Calculated properties

- CF3C(O)O on the (111) surface of copper: r²SCAN+rVV10//rev-vdW-DF2 (remark: the same calculation in rev-vdW-DF2 missed its lab check) formation energy relative to H2O(g), CH4(g), HF(g) and H2(g) 4.02 eV
- anatase TiO2/SiO2 (100) superlattice, 1 and 1 cation planes in turn, stress-free, space group P21/m: r²SCAN+rVV10 (remark: not checked against measurements) effective coordination number (ECN) of titanium 5.7, maximum Ti displacement from the ideal position 0.28 Å, maximum O displacement from the ideal position 0.52 Å
- tetragonal MoSi2: rev-vdW-DF2 minimum Mo-Mo distance 3.215 Å, closest Mo-Si contact 2.616 Å, minimum Si-Si distance 2.590 Å
- InP(110) surface carrying 2.7 adsorbed chlorine atoms per nm², with no adsorbates beforehand, 1.47 nm² cell: rev-vdW-DF2//r²SCAN+rVV10 (remark: a rebuilt layer, which a real surface needn't reach; r2SCAN+rVV10 missed its lab check on level shifts) change in vacuum level on surface modification, aligned to the potential in the slab interior 0.71 eV
- AlH–N(CH3)3 bond cleavage in adsorbed AlH(N(CH3)3), leaving AlH* and N(CH3)3*, on the Al/Rh-terminated (110) surface of RhAl: optB88-vdW//rev-vdW-DF2 (remark: the same calculation in rev-vdW-DF2 missed its lab check; further bonds break past the saddle) barrier height from the adsorbed reactant to the transition state 1.14 eV
- HfO2 in Pca21, Pd on Hf's site: HSE06 hybrid DFT (remark: less sure for a partly filled d or f shell; the carriers may be the host's own; a charge may not be stable; the host's gap may be too narrow) (+2/+1) CTL above the VBM 0.53 eV, (+2/+1) CTL below the CBM 5.55 eV
- sigma-5 (310)[001] symmetric tilt grain boundary in fcc Al with Mg impurity, substituting on the most open Al site, one solute atom per 1.01 nm²: r2SCAN meta-GGA (remark: this method missed its lab check) impurity segregation energy with respect to the substitutional position in bulk Al (negative = attractive) -0.59 eV
- amorphous InGaZnO4 with a surface OH density of 6.9 nm⁻², O atom (bonded to H and C; accepting an H bond from O, donating an H bond to O) of intact adsorbed HCOOH, coverage 0.86 per nm²: r²SCAN on r²SCAN+rVV10 geometries (remark: one small patch, and a learned potential made the glass; the surface is metastable, as it has a lower form) ground-state Bader charge of O -1.24 e, Bader atomic charge q(O) in the core-hole final state, hole charge counted -0.71 e, adsorbate's uptake of Bader electrons in response to core ionisation (overstates the charge transfer) 0.24
- reaction SiH2(OSiH3)(g) → SiH(OSiH3)(g) + H(g): B2GP-PLYP-D3(BJ)//ωB97X-D3(BJ) (remark: not checked against measurements) 0 K bond dissociation energy 2.44 eV
- gas-phase ion-pair production with cation rearrangement (e⁻ + AsO2H → As(O)H⁺ + O⁻ + e⁻): B2GP-PLYP-D3(BJ)//ωB97X-D3(BJ) (remark: not checked against measurements) thermodynamic threshold (T = 0 K) 10.40 eV
- OH-terminated α-cristobalite SiO2(101) with 4.9 single Si-OH groups per nm², band of the skeletal bend at C bonded to Mo and O (mixed with the skeletal bend at Mo bonded to five C and O; the 3rd highest in wavenumber of 4 such; one mode per cell) at the reacting site after the step Mo(CO)6 → Mo(CO)5* + CO, 1.6 nm² cell: r²SCAN+rVV10 (remark: such values missed their lab check in r2SCAN+rVV10; the product may have lower forms) harmonic wavenumber 478 cm^-1, harmonic frequency ω of the deuterated analog (D for H) 478 cm^-1
- P-doped amorphous SiO2 (PSG) with eight Si atoms for every P atom (simulation cell Si32P4O74), one CO2 molecule: transition-state theory on PBE0-D3(BJ) on r²SCAN+rVV10 geometries (remark: not checked against measurements; the glass is a bond-switching model; uncertain by an order of magnitude or more; a real film may be far more permeable; in some cells what the saddle joins is unconfirmed, or the barrier is only a lower bound for its path) log10 permeability in mol/(m s Pa) at 200 °C (dilute-gas limit, median of 5 cells) -24.8, log10 permeability in mol/(m s Pa) at 400 °C (dilute-gas limit, median of 5 cells) -22.1, log10 permeability in mol/(m s Pa) at 900 °C (dilute-gas limit, median of 5 cells) -19.3
- atomic iodine adsorbed on iridium (111): rev-vdW-DF2 ΔZPE of adsorption 0.02 eV, Bader charge on the adsorbate (net) 0.08 e, ΔWF on adsorption, 1.03 nm² per adsorbate -0.57 eV, highest harmonic vibrational frequency of the adsorbate 128 cm^-1
- reaction PbOCl2(g) → PbCl2(g) + O(g): PBE0-D3(BJ)//ωB97X-D3(BJ) (remark: not checked against measurements) 0 K bond dissociation energy 0.83 eV
- clean Si(100)-p(2×2) with buckled dimers, one impact of a neutral 50 eV Ar atom, incident along the normal, aimed at a point 0.1 Å from the middle of the widest gap between the top atoms, on a line that passes 2.00 Å from Si 1.4 Å below the top and 0.10 Å from Si 2.7 Å below the top, slab at 0 K: r²SCAN molecular dynamics (remark: the slab is thin for this impact; one trajectory, not a mean) max. Ar depth relative to the highest host atom (positive below, negative above) 3.80 Å
- Ti(cyclo[CCHCHCHCH])Cl3 adsorbed on Al-terminated γ-TiAl(110): r²SCAN+rVV10//rev-vdW-DF2 (remark: the same calculation in rev-vdW-DF2 missed its lab check; the slab's lower magnetic state isn't used) formation energy (reference phases: Ti(s), CH4(g), HCl(g), H2(g)) 0.36 eV